Calculated properties

HfSiO4 [Pmc2_1]; PBE; density 4.288 g/cm³; mean distance to the nearest neighbour 1.765 Å; lattice constant a 5.990 Å; lattice constant b 8.327 Å; lattice constant c 4.201 Å; mean distance from the Hf site to its 4 nearest neighbours 2.031 Å [experiment: HfSiO4 (hafnon, zircon type, I41/amd): density = 7 g/cm³]
BeSiCO [Amm2]; PBE+D3; mean electron effective mass 0.30 electron masses
AlB7P8 [P-6m2], pressure: 4.5 GPa; PBE+D3(BJ); lattice constant a 6.537 Å; lattice constant c 6.256 Å; density 2.514 g/cm³; mean distance to the nearest neighbour 1.866 Å; shortest distance from B to its first shell of neighbours 1.801 Å; longest distance from B to its first shell of neighbours 1.888 Å
GaInAs2 [Cm]; LDA; volume 24.8 Å³ per atom
hexagonal Na3Sb, pressure: 2 GPa; r²SCAN; change in volume -7.694 %
MnFe2Ni2 [I4mm], -1% uniaxial strain along [001]; SevenNet-l3i5 (machine-learned potential); energy relative to the unstrained cell 0.462 meV/atom; uniaxial stress, positive in tension -1.342 GPa
W2MoSe6, two-dimensional crystal; PET-OMAD-S (machine-learned potential) (remark: without LO-TO splitting); highest zone-center phonon frequency 336 cm⁻¹
NbSi5C3Ge3 [P3m1]; WC (remark: doubtful: it includes the strain energy of another functional's geometry); formation energy 0.32 eV per atom
ZnAu2SiS4 [I-42m], pressure: 2 GPa; r²SCAN; lattice constant a 5.236 Å; lattice constant c 11.65 Å; density 6.403 g/cm³; mean distance to the nearest neighbour 2.250 Å; shortest distance from Zn to its first shell of neighbours 2.337 Å; longest distance from Zn to its first shell of neighbours 2.337 Å
Bi2AlGa [P3m1]; PBE (remark: doubtful); elastic constant C44 16.43 GPa; Poisson's ratio (Hill average) 0.276; longitudinal speed of sound in a polycrystal 3.137 km/s; transverse speed of sound in a polycrystal 1.745 km/s; elastic Debye temperature 179.6 K
AlInSc2O6 [R3]; r²SCAN; volume 11.1 Å³ per atom
orthorhombic CrVO4 [Cmcm]; PBE (remark: not the ground state); largest spin moment on one atom 2.914 μB [experiment: ordered moment = 2.1 μB (for Cr, 4.2 K)]